Calculated properties

r²SCAN+rVV10 predicts that parallel-stacked bilayer CaCl₂ of CdI₂ type with AbC–BcA layer sequence (site letters run upward through the stack, cations lowercase and anions uppercase) has a van der Waals gap (distance between facing atomic planes) of 2.895 Å, a frequency of the shearing vibration between rigid layers of 25.1 cm-1 and a rigid-layer compressional mode frequency of 40.2 cm-1. optB86b-vdW gives a parallel bilayer of CdI2-type CaBr2 in AbC AbC stacking (sites lettered from the bottom, anions in capitals) (remark: not checked against measurements; sensitive to the choice of valence shells) a van der Waals gap (distance between facing atomic planes) of 3.138 Å. optB86b-vdW gives a bilayer of boron phosphide on WSSe (S-W-Se from the bottom) in AbA Bc stacking (atomic planes listed from the bottom, A/B/C for anions, layers strained to share one in-plane unit cell) (remark: not checked against measurements; sensitive to the choice of valence shells) a van der Waals gap (distance between facing atomic planes) of 3.355 Å. rev-vdW-DF2 predicts that parallel bilayer GaS with AbbA BccB stacking (biaxial strain of -2%, stacking sequence read from the bottom up, capital letters denote anions) (remark: not checked against measurements) has a van der Waals gap (distance between facing atomic planes) of 3.149 Å, a potential step (top vacuum minus bottom vacuum) of -18.7 mV, a frequency of the shearing vibration between rigid layers of 15.5 cm-1, a rigid-layer compressional mode frequency of 29.9 cm-1 and an atom-averaged electrostatic potential of the upper layer minus that of the lower layer of -18.2 mV. DFT (LDA) predicts that an AbbA BccB bilayer of GaSe-type Ga₂SSe with an Se/Se interface, atomic planes S-Ga-Ga-Se-Se-Ga-Ga-S from the bottom (site letters run upward through the stack, cations lowercase and anions uppercase) (remark: not checked against measurements) has a van der Waals gap (distance between facing atomic planes) of 3.138 Å, a potential step (top vacuum minus bottom vacuum) of -28.7 mV, a frequency of the shearing vibration between rigid layers of 14.5 cm-1, a rigid-layer compressional mode frequency of 26.8 cm-1 and an atom-averaged electrostatic potential of the upper layer minus that of the lower layer of -29.2 mV. rev-vdW-DF2 predicts that bilayer H-WTe₂ at 0° twist with the stacking sequence AbA BcB (site letters run upward through the stack, cations lowercase and anions uppercase) (remark: not checked against measurements; sensitive to the choice of valence shells) has a van der Waals gap (distance between facing atomic planes) of 3.463 Å. DFT (LDA) gives a bilayer of WSSe (Se-W-S from the bottom) on WSSe (S-W-Se from the bottom) in AbA BcB stacking (under a vertical pressure of 8 GPa, sites lettered from the bottom, anions in capitals) (remark: not checked against measurements) a van der Waals gap (distance between facing atomic planes) of 2.647 Å, a potential step (top vacuum minus bottom vacuum) of -123.1 mV, a frequency of the shearing vibration between rigid layers of 32.9 cm-1, a rigid-layer compressional mode frequency of 55.3 cm-1, a VB1–VB2 splitting at K of 182 meV and an atom-averaged electrostatic potential of the upper layer minus that of the lower layer of -116.6 mV. optB86b-vdW predicts that an AbC-AbC-stacked parallel CaI₂ bilayer (site letters run upward through the stack, cations lowercase and anions uppercase) (remark: not checked against measurements; sensitive to the choice of valence shells) has a van der Waals gap (distance between facing atomic planes) of 3.411 Å. DFT (LDA) predicts that a bilayer of WSiGeN4 (N-Si-N-W-N-Ge-N from the bottom) on WSi2N4 in AbBcBbA BaAcAaB stacking (atomic planes listed from the bottom, A/B/C for anions, layers strained to share one in-plane unit cell) (remark: not checked against measurements) has a van der Waals gap (distance between facing atomic planes) of 2.828 Å, a potential step (top vacuum minus bottom vacuum) of -537.9 mV, a frequency of the shearing vibration between rigid layers of 21.9 cm-1 and a rigid-layer compressional mode frequency of 26.2 cm-1. optB86b-vdW gives a parallel bilayer of CdBr2 in AbC AbC stacking (sites lettered from the bottom, anions in capitals) (remark: not checked against measurements; sensitive to the choice of valence shells) a van der Waals gap (distance between facing atomic planes) of 3.143 Å. DFT (LDA) gives the AbA–BcB stacking of bilayer MoSSe with its S-Mo-Se sheets in S-to-S contact (biaxial strain of +4%, stacking sequence read from the bottom up, capital letters denote anions) (remark: not checked against measurements; rough, as the gap is nearly or fully closed) a van der Waals gap (distance between facing atomic planes) of 2.780 Å, a potential step (top vacuum minus bottom vacuum) of -113.1 mV, a frequency of the shearing vibration between rigid layers of 23.5 cm-1, a rigid-layer compressional mode frequency of 37.3 cm-1, a VB1–VB2 splitting at K of 120 meV and an atom-averaged electrostatic potential of the upper layer minus that of the lower layer of -111.8 mV. DFT (LDA) predicts that 2L In₂S₃ (α-In₂Se₃ type, fourfold sides outward, AbBcA BaCcB) (biaxial strain of -4%, stacking sequence read from the bottom up, capital letters denote anions) (remark: not checked against measurements; a layer's own planes slip at some shifts, so it may keep its form only by symmetry) has a van der Waals gap (distance between facing atomic planes) of 2.847 Å, a potential step (top vacuum minus bottom vacuum) of 17.2 mV, a frequency of the shearing vibration between rigid layers of 14.3 cm-1, a rigid-layer compressional mode frequency of 25.5 cm-1 and an atom-averaged electrostatic potential of the upper layer minus that of the lower layer of 17.4 mV. DFT (LDA) predicts that HfSSe(S-Hf-Se)/ZrS₂ in AbC AbC stacking, HfSSe on top and its atoms listed from the bottom (atomic planes listed from the bottom, A/B/C for anions, layers strained to share one in-plane unit cell) (remark: not checked against measurements) has a van der Waals gap (distance between facing atomic planes) of 2.783 Å, a potential step (top vacuum minus bottom vacuum) of 8.1 mV, a frequency of the shearing vibration between rigid layers of 19.6 cm-1 and a rigid-layer compressional mode frequency of 39.8 cm-1. optB86b-vdW predicts that a bilayer of ZrSSe (S-Zr-Se from the bottom) on ZrS₂ in AbC AcB stacking (atomic planes listed from the bottom, A/B/C for anions, layers strained to share one in-plane unit cell) (remark: not checked against measurements; sensitive to the choice of valence shells) has a van der Waals gap (distance between facing atomic planes) of 2.997 Å. optB86b-vdW predicts that an antiparallel bilayer of Bi2Te3 in AbCaB CbAcB stacking (site letters run upward through the stack, cations lowercase and anions uppercase) (remark: not checked against measurements; sensitive to the choice of valence shells) has a van der Waals gap (distance between facing atomic planes) of 2.902 Å. DFT (LDA) predicts that a bilayer of GaSe-type Ga2SSe (S-Ga-Ga-Se from the bottom) on HfS2 in AbC AbbA stacking (atomic planes listed from the bottom, A/B/C for anions, layers strained to share one in-plane unit cell) (remark: not checked against measurements) has a van der Waals gap (distance between facing atomic planes) of 2.846 Å, a potential step (top vacuum minus bottom vacuum) of 237.9 mV, a frequency of the shearing vibration between rigid layers of 18.2 cm-1 and a rigid-layer compressional mode frequency of 31.3 cm-1. r²SCAN+rVV10 predicts that a bilayer of HfSSe (S-Hf-Se from the bottom) in AbC AbC stacking (sites lettered from the bottom, anions in capitals) has a van der Waals gap (distance between facing atomic planes) of 3.082 Å, a frequency of the shearing vibration between rigid layers of 15.1 cm-1 and a rigid-layer compressional mode frequency of 28.8 cm-1. rev-vdW-DF2 predicts that a bilayer of GaSe-type GaInS2 (S-In-Ga-S from the bottom) on GaSe-type GaInS2 (S-Ga-In-S from the bottom) in AbbA BccB stacking (sites lettered from the bottom, anions in capitals) (remark: not checked against measurements) has a van der Waals gap (distance between facing atomic planes) of 3.001 Å, a potential step (top vacuum minus bottom vacuum) of -3.8 mV, a frequency of the shearing vibration between rigid layers of 14.8 cm-1, a rigid-layer compressional mode frequency of 28.0 cm-1 and an atom-averaged electrostatic potential of the upper layer minus that of the lower layer of -3.8 mV. DFT (LDA) predicts that a bilayer of GaSe-type GaInS2 (S-In-Ga-S from the bottom) on SnSe2 in AbC AccA stacking (atomic planes listed from the bottom, A/B/C for anions, layers strained to share one in-plane unit cell) (remark: not checked against measurements) has a van der Waals gap (distance between facing atomic planes) of 2.915 Å, a potential step (top vacuum minus bottom vacuum) of 317.3 mV, a frequency of the shearing vibration between rigid layers of 15.3 cm-1 and a rigid-layer compressional mode frequency of 29.2 cm-1.